r2SCAN+rVV10 gives RbCu2NbSe2S2 (space group P-4) a density of 3.85 g/cm³, an energy above competing phases of 35 meV/atom and a cohesive energy of 4.30 eV/atom.